WC predicts that MnCaF6 (P312) has a largest atomic spin magnetic moment of 2.365 μB and a ΔE (vs. R-3 phase) of 13.37 meV atom⁻¹. DFT-LDA gives PtCuO3 (Cmmm) a D(E) averaged from about 0.2 eV below to about 0.2 eV above EF of 0.501 states/eV per atom. DFT (PBEsol) gives HfCa6S8 (Fm-3m) (+1.5% uniaxial strain along [111]) a V/N of 23 Å³ per atom. r²SCAN+D4 predicts that C16H30Si2 (P-1) (at 2 GPa) (remark: doubtful) has a conduction-band effective mass of 3.65 m₀. hybrid DFT (HSE06) predicts that In2AgSc (Fm-3m) (remark: doubtful: it includes the strain energy of another functional's geometry) has a formation energy of -0.2 eV per atom. GW (G0W0 from HSE06) predicts that AlCuS2 (P-4m2) has a theoretical band-gap energy of 2.9 eV. Experiment gives AlCuS2 (chalcopyrite, I-42d) a band gap of 3.5 eV (direct). MACE-MPA-0 (machine-learned potential) gives IrUSi (Pnma) (+1.5% biaxial strain in the (001) plane) a strain-induced change in total energy of 3.535 meV atom⁻¹ and an avg. in-plane stress (+ = tension) of 2.013 GPa. DFT (PBEsol) gives FeCrSr4O6 (C2/m) (-1.6% uniaxial strain along [001]) (remark: doubtful) a strain-induced change in total energy of 2.441 meV atom⁻¹ and a tension-positive uniaxial stress of -3.218 GPa. vdW-DF3-opt2 predicts that ordered Na0.75Li0.25Se (Amm2) (remark: doubtful) has a conduction-band effective mass of 0.54 m₀. DFT (PBEsol) predicts that La2AsPO8 (I-4) (+1% uniaxial strain along [100]) has a theoretical smallest direct gap of 4.240 eV. r²SCAN+SOC gives Pt2Mg4YSr (Amm2) (-1% uniaxial strain along [100]) a D(E) averaged from about 0.2 eV below to about 0.2 eV above EF of 0.550 states/eV per atom. DFT-LDA predicts that CS2 (Pa-3) has a ΔE (vs. Cmce phase) of 1170 meV atom⁻¹. DFT (PBEsol) gives PdNiMn2 (P4/nmm) (remark: not the ground state; doubtful) a magnetocrystalline anisotropy K per atom (K > 0 for an easy axis) of 0.016 meV atom⁻¹. DFT (r2SCAN) gives IrLu3O (R-3c) (on the lattice of Sc3IrO) an avg. NN distance rNN of 2.290 angstrom and a ⟨d⟩ from the Lu site to its 2 NNs of 2.214 angstrom. hybrid DFT (HSE06) predicts that NiW3Zr2 (C2) (at 8 GPa) has a V/N of 16 Å³ per atom. DFT (r2SCAN) predicts that CaZrNb2O8 (I-4m2) (+1.5% shear strain between [110] and [001]) has a threshold energy for strong absorption (10 per micrometer) of 4.718 eV, a spectral reflectance at 589 nm of 13.55 %, a 589 nm refractive index of 2.165, an imaginary refractive index (589 nm) of 0.000, a 193 nm refractive index of 2.532 and an imaginary refractive index (193 nm) of 1.057. r²SCAN+D3(BJ) gives C4H8I4Sn (P-421c) (at 6 GPa) (remark: without LO-TO splitting) a maximum zone-center phonon frequency (no LO-TO splitting) of 3214 cm^-1. DFT (r2SCAN) gives Ta4FeIr3 (I4/mmm) a lowest Γ-point phonon frequency excluding acoustic modes (imaginary reported as negative) of 87.62 cm^-1. LAK gives CrB-type NbB (+3% biaxial strain in the (010) plane) a D(E) averaged from about 0.2 eV below to about 0.2 eV above EF of 0.223 states/eV per atom and an average Fermi velocity of 5.589 10⁵ m/s. DFT (r2SCAN) predicts that LuSbO4 (I41/amd) has a formation energy of -2.4 eV per atom. DFT (PBEsol) gives WCaS4 (P2/c) a V/N of 21 Å³ per atom. DFT (r2SCAN) predicts that InAu5 (P4/mmm) (remark: doubtful: two programs disagree under PBEsol) has an avg. NN distance rNN of 2.840 angstrom and a shortest Au–X distance (X any atom) of 2.831 angstrom. MACE-MPA-0 (machine-learned potential) predicts that ScTiPbN (P-6m2) has an aggregate shear-wave velocity VS of 2.690 km s⁻¹ and a Debye temperature from elastic wave velocities of 348.3 K. DFT (r2SCAN) predicts that Mg3SnSi2O8 (C2/m) (+2% biaxial strain in the (100) plane, other dimensions held) has a theoretical smallest direct gap of 2.867 eV.